Simulation summary

According to PBEsol, tetragonal Mg5STe4 in I-4m2, tetragonal has an elastic-constant Debye temperature TD of 197.1 K. According to r2SCAN+D4, beta-trisilicon tetranitride in P63/m, hexagonal ([0001], [11-20] shear strain component = +1.12%) has a strain-induced change in total energy of 0.451 meV atom⁻¹ and a shear stress component of 1.223 GPa. According to sX-LDA, rhombohedral Ge2SeTe in R3m, rhombohedral has a computed band gap Eg of 0.3 eV. At the PBEsol level, Mg2Y3Sn in P-3m1 shows a DOS within ~0.2 eV of EF of 0.741 states/eV per atom, a GH of 28.36 GPa, an aggregate Young's modulus Y (VRH) of 72.36 GPa, a stiffness matrix element C11 of 110.7 GPa, a stiffness matrix element C12 of 33.97 GPa and a stiffness matrix element C13 of 18.32 GPa.